Calculated properties

PBE0 gives Al₃Ga₂N₃As₂ in No. 5 (remark: doubtful: it includes the strain energy of another functional's geometry) a mixing energy relative to Ga₅N₃As₂ and Al₅N₃As₂ in the C2 structure of 33.89 meV/atom.